compound, space group, system, theory, remark, result, experimental value
ordered MoSe₀.₂₅S₀.₇₅Te, -, atomically thin sheet, PBEsol, doubtful, electron affinity 4.58 eV, -
ordered Ga₀.₇₅Al₀.₂₅As, #1, -, PBE, -, lattice constant a 4.075 Å; lattice constant b 7.052 Å; lattice constant c 7.054 Å, -
ordered MoSSe₀.₂₅Te₀.₇₅, #156, "bromine replacing tellurium (site 3 of 3), 1 in 9", rev-vdW-DF2, -, theoretical gap between filled and empty levels 0.000 eV, -
TiTaRu2, Pmma, "(100) surface, 8.9 Å film", MACE-MPA-0 (machine-learned potential), -, surface energy 2.00 J/m², -
ordered Hf₀.₅Zr₀.₂₅Ti₀.₂₅S₂, #10, "atomically thin sheet, 2 layers", HSE06, -, electron affinity 5.25 eV, -
ordered In₀.₈Al₀.₂P₀.₈Sb₀.₂, #82, "(100) slab, 9.3 Å film", PBEsol, -, mean distance to the nearest neighbour 2.490 Å; distance between the film's outermost nuclei 8.779 Å; shortest distance between two atoms 2.266 Å, -
Bi4Sb2Te9, C2/m, "sheet, 1 layer", PBE+D3(BJ), -, ionization potential 5.13 eV, -
tolbachite (CuCl₂), #12, "atomically thin sheet, 4 layers", r2SCAN+D3(BJ), -, electron affinity 6.37 eV, -
ordered W₀.₅Mo₀.₅O₃, #6, "atomically thin sheet, 1 layer", PBE0@PBE, doubtful, ionization potential 10.24 eV, -
CaAsTe₃, #148, "atomically thin sheet, 2 layers", r2SCAN+D4, -, cleavage energy 0.20 J/m², -
ordered Zn₁.₅Cd₀.₅SnO₄, #6, "neutral oxygen interstitial, 28-atom cell, from the pure elements", SevenNet-0 (machine-learned potential), -, formation energy 1.49 eV, -
ordered Ta₀.₅Nb₀.₅N, #44, "neutral nitrogen monovacancy, 32-atom cell", LDA, doubtful, density of states within about 0.4 eV of the Fermi level 0.207 states/eV per atom, -
MnGaGe, P4/nmm, "(001) surface, 5.9 Å film", PBE, -, net magnetic moment 0.79 μB per atom, -
diamond-cubic Ge, -, "phosphorus on a lattice site, 1 in 32", r2SCAN, -, substitution energy 0.77 eV, -
ordered Al₀.₅Ga₀.₅Sb, #115, -, PBE, -, bulk modulus 48 GPa, -
TiTaNbC3, P3m1, "(11-20) surface, 6.2 Å film", LDA, -, density of states within about 0.2 eV of the Fermi level 0.467 states/eV per atom, -
Se, #152, "silicon on a lattice site, 1 in 27", r2SCAN+rVV10, doubtful: it includes the strain energy of another functional's geometry, substitution energy 0.73 eV, -
ordered In₀.₅Ga₀.₅Sb, #156, "(112̄0) slab, 4.5 Å film", PBE, -, ionization potential 5.01 eV, -
GeSb₂Te₄, #160, -, rev-vdW-DF2, -, lattice constant a 4.285 Å; lattice constant c 41.22 Å; density 6.283 g/cm³; mean distance to the nearest neighbour 2.992 Å; mean spacing of the layers 13.74 Å, "GeSb2Te4 (stable, layered, R-3m): density 6.467 g/cm³ (calculated from lattice parameters)"
intermetallic NbWMo, #42, "(010) slab, 4.5 Å film", LDA, -, work function 4.77 eV, -
BiSbS2I2, Pmc21, "sheet, 2 layers", PBE+D3(BJ), -, mean distance to the nearest neighbour 2.758 Å; height between the outermost atoms 21.59 Å; mean spacing of the layers 10.10 Å, -
hafnium niobium aluminum carbide (HfNb₃Al₂C₂), #156, -, r2SCAN, -, lattice constant a 3.132 Å; lattice constant c 14.07 Å, -
rock-salt InP, -, "(110) slab, 5.8 Å film", PBEsol, -, surface energy 0.88 J/m², "InP (F-43m): surface energy 0.86 J/m² ((110) face, fracture surface energy)"
barium silver oxide (BaAgO₂), #63, "(001) slab, 4.4 Å film", PBE, -, ionization potential 4.27 eV, -
ScBSe₃, #119, "(100) slab, 5.4 Å film", LDA, doubtful: it includes the strain energy of another functional's geometry, surface energy 0.94 J/m², -
Ge5SiN8, Pm, -, r2SCANh, -, theoretical widest gap near the Fermi level 3.836 eV; theoretical gap between filled and empty levels 3.836 eV, -
Al6NP2As3, Cm, -, r2SCAN, -, mean electron effective mass 0.24 electron masses, -
InAgGe₂O₆, #148, "(112̄0) slab, 5.2 Å film", HSE06@PBE, -, electron affinity 4.48 eV, -
Zn2PBr, P3m1, -, TPSS, doubtful: it includes the strain energy of another functional's geometry, formation energy -0.37 eV per atom, -
ordered In₀.₅Ga₀.₅S, #164, -, PBE+D3(BJ), -, lattice constant a 3.723 Å; lattice constant c 15.87 Å; density 4.334 g/cm³; mean distance to the nearest neighbour 2.442 Å; mean spacing of the layers 7.936 Å, -
ordered Cs₀.₅Rb₀.₅, #221, "(110) slab, 8.1 Å film", PBE, -, surface energy 0.07 J/m², -
RuZrTiN3, P3m1, "S substituting for N (next to 3 Ru and 3 Ti), 8.33% S", PBEsol, -, lattice constant a 3.184 Å; lattice constant c 7.362 Å; mean distance from the doped site to its 6 nearest neighbours 2.393 Å; change in volume per atom 6.154 %, -